crystal	symmetry	system	functional	remark	result
β-Ga2O3	C2/m	Be on Ga's site next to Ge on Ga's site, in its lowest form at each charge	HSE06 hybrid DFT	the supercell may bias an open shell's anisotropy; not checked against measurements	defect level E(+1/0) − E$_v$, hydrostatic strain with ΔV/V₀ = -1.5% 0.836 eV; defect level E(+1/0) − E$_v$, hydrostatic strain with ΔV/V₀ = +1.5% 0.877 eV; (+1/0) charge transition level above the VBM at -2% biaxial strain in the (001) plane 0.900 eV; (+1/0) charge transition level above the VBM at +2% biaxial strain in the (001) plane 0.723 eV; defect level E(+1/0) − E$_v$, uniaxially stressed along [100] to -1% strain 0.869 eV; defect level E(+1/0) − E$_v$, uniaxially stressed along [100] to +1% strain 0.841 eV
rhombohedral LaAlO3	R-3c	Cr on Al's site, in its lowest form at each charge	HSE06 hybrid DFT	rough, as the host's stress is far from linear; the supercell may bias an open shell's anisotropy; not checked against measurements	defect level E(+1/0) − E$_v$, hydrostatic strain with ΔV/V₀ = -1.5% 1.495 eV; defect level E(+1/0) − E$_v$, hydrostatic strain with ΔV/V₀ = +1.5% 1.398 eV; (+1/0) charge transition level above the VBM at +2% biaxial strain in the (001) plane 1.246 eV; Fermi level above E$_V$ at which the stable charge state changes between +1 and 0, for the lowest-energy defect orientation at -1% strain under uniaxial stress along [100] 1.393 eV; Fermi level above E$_V$ at which the stable charge state changes between +1 and 0, for the lowest-energy defect orientation at +1% strain under uniaxial stress along [100] 1.407 eV
GaAs	-	Pd incorporated on the Ga sublattice (Pd$_\text{Ga}$), in its lowest form at each charge	HSE06 hybrid DFT	the spin is unsure	defect level E(+1/0) − E$_v$, hydrostatic strain with ΔV/V₀ = -1.5% 0.059 eV; defect level E(+1/0) − E$_v$, hydrostatic strain with ΔV/V₀ = +1.5% 0.056 eV; thermodynamic transition level +1/0 above the valence band edge for -2% biaxial strain on (001), in the most stable defect orientation 0.052 eV; thermodynamic transition level +1/0 above the valence band edge for +2% biaxial strain on (001), in the most stable defect orientation 0.037 eV; Fermi level above E$_V$ at which the stable charge state changes between +1 and 0, for the lowest-energy defect orientation at -1% strain under uniaxial stress along [110] 0.048 eV; Fermi level above E$_V$ at which the stable charge state changes between +1 and 0, for the lowest-energy defect orientation at +1% strain under uniaxial stress along [110] 0.053 eV
hexagonal La$_2$O$_3$	No. 164	Y–vacancy defect pair (Y$_\text{La}$–Vac$_\text{O}$), in its lowest form at each charge	HSE06 hybrid DFT	the supercell may bias an open shell's anisotropy; its two charges lie on unlike sites or axes; not checked against measurements	defect level E(+2/+1) − E$_v$, hydrostatic strain with ΔV/V₀ = -1.5% 3.935 eV; defect level E(+2/+1) − E$_v$, hydrostatic strain with ΔV/V₀ = +1.5% 3.937 eV; (+2/+1) charge transition level above the VBM at -2% biaxial strain in the (001) plane 4.087 eV; (+2/+1) charge transition level above the VBM at +2% biaxial strain in the (001) plane 3.762 eV; Fermi level above E$_V$ at which the stable charge state changes between +2 and +1, for the lowest-energy defect orientation at -1% strain under uniaxial stress along [100] 3.913 eV; Fermi level above E$_V$ at which the stable charge state changes between +2 and +1, for the lowest-energy defect orientation at +1% strain under uniaxial stress along [100] 3.905 eV